a tetragonal Ge1 O8 Zr3(112) slab (I-42m) (2 O termination above O, from the bulk band edges) was studied in r²SCAN, where its electron affinity (EA) equals 3.70 eV.
A statistically disordered mixed crystal of NixMg1−xMoO4 (x = 0.5) (P2/c) was studied in r2SCAN+U, where its ⟨d_NN(Ni–O)⟩ equals 2.07 Å and its ⟨d_NN(Mg–O)⟩ equals 2.09 Å.
Within r²SCAN, an orthorhombic scandium orthoarsenate(001) slab (Cmcm) (a half-occupied layer of Sc termination above O) is found to have a γ_surf of 1.04 J m⁻².
Within r²SCAN, a tetragonal Al1 Fe1 Ga4(001) slab (I4/mcm) (Al termination above 2 Ga) is found to have a work function Φ of 4.38 eV.